First-principles data

| formula | case | method | remark | segregation energy from its most stable site in bulk Ru (negative if bound) [eV] |
|---|---|---|---|---|
| P diffusion along the coincidence interface of Ru(0001) with N-terminated TiN(111) | matched at 16:13 surface cells, rotated by 13.9°, TiN strained by 0.3% and 0.3% | DFT (r2SCAN) | this method missed its lab check; an idealized interface | -0.78 |
| S diffusion along the Σ7 (21-30)[0001] symmetric tilt grain boundary in hcp Ru | - | RPBE | the same calculation in r2SCAN missed its lab check | -2.24 |
| O diffusion along the coincidence interface of Ru(0001) with Ta-terminated WC-type TaN(0001) | near-coincidence 16:13 cell, rotated through 13.9°, TaN layer under 2.2% and 2.2% in-plane strain | DFT (r2SCAN) | this method missed its lab check; an idealized interface | -3.89 |
| C diffusion along the coincidence interface of Ru(0001) with N-terminated wurtzite AlN(000-1) | near-coincidence 4:3 cell, rotated through 30°, AlN layer under 0.5% and 0.5% in-plane strain | RPBE | the same calculation in r2SCAN missed its lab check; an idealized interface | -0.58 |